Simulation summary

antiparallel bilayer of GaSe-type AlS on H-MoTe2 in AbA AccA stacking, atomic planes listed from the bottom, A/B/C for anions, layers strained to share one in-plane unit cell
functional: r2SCAN+rVV10
remark: not checked against measurements
energy relative to AbA BaaB stacking: 64.99 meV per unit cell
interlayer distance between facing atomic planes: 4.039 Å
electrostatic potential of the top vacuum region relative to the bottom one: 33.8 mV

an antiparallel bilayer of GaS on H-MoTe2 with its upper layer shifted 1/6 of the cell's long diagonal from AbA AccA stacking, sites lettered from the bottom, anions in capitals, strained to a common lattice, AbA BaaB is at 1/3
functional: r2SCAN+rVV10
remark: not checked against measurements
energy relative to AbA BaaB stacking: 44.06 meV per unit cell
interlayer distance between facing atomic planes: 3.758 Å
electrostatic potential of the top vacuum region relative to the bottom one: 26.4 mV